Computed values

## Hg3Se2Te (P6_3mc, hexagonal), at the lattice parameters of Cd3Se2Te
DFT-r2SCAN results
mean NN distance: 2.690 Å
mean bond length between the Hg site and its 4 nearest neighbours: 2.721 Å

## Cd6S2Se3Te (P31m)
MACE-MPA-0 (machine-learned potential) results
G_VRH: 14.03 GPa
polycrystalline Young's modulus (Hill): 37.83 GPa
elastic constant C11: 60.66 GPa
elastic constant C12: 34.64 GPa
elastic constant C13: 27.91 GPa
elastic constant C33: 72.51 GPa

## Li2HOI (Pnma, orthorhombic)
DFT-PBEsol results
remark: doubtful
direction-averaged hole mass mh (harmonic mean): 2.242 m0

## Rb2HfClI5 (I4mm, tetragonal), at 2 gigapascals
PW91 results
theoretical energy band gap: 1.8 eV